{"compound": "BaNi2Si2N", "space_group": "I4/mmm", "method": "WC", "volume per atom [A^3/atom]": 15.4}
{"compound": "TaWTi2C4", "space_group": "P3m1", "method": "HSE06", "computed bandgap energy [eV]": 0.00}